First-principles data

Calculations on the hafnium tin carbide Hf₃SnC (Cmcm, No. 63) with DFT (r2SCAN) yield a shear modulus of 83 GPa and an E of 209 GPa.
With DFT (r2SCAN), we obtain for L12 CuNi₃ a K0 of 206 GPa.